Q: What does r2SCAN+rVV10 give for Ga-site Ir (IrGa) in GaSb (gallium antimonide)?
A: The shortest Ir–Sb bond length, q = +1 is 2.55 Å, the distance of the Ir atom from the lattice site, charge +1 is 0.00 Å, the shortest Ir–Sb bond length, q = 0 is 2.53 Å, the distance of the Ir atom from the lattice site, charge 0 is 0.18 Å, the shortest Ir–Sb bond length, q = -1 is 2.53 Å and the distance of the Ir atom from the lattice site, charge -1 is 0.17 Å.